DFT results

Q: What does r2SCAN molecular dynamics give for the recoil ejection of GeF from the surface of (100) germanium substrate, originally bare with buckled dimers in a p(2×2) pattern, that has taken up 1.6 × 10¹⁴ F atoms cm⁻² (outward momentum normal to the surface imparted to the entire GeF moiety, attached via 3 Ge–Ge bonds with its Ge lying 1.68 Å beneath the topmost atom, 1.28 nm² simulation cell, 0 K) (remark: not checked against measurements)?
A: The kinetic energy left in the outward centre-of-mass motion of GeF once free of the surface, estimated for a recoil of 5.713 eV is 0.09 eV and the kinetic energy left in the outward centre-of-mass motion of GeF once free of the surface, estimated for a recoil of 6.692 eV is 1.39 eV.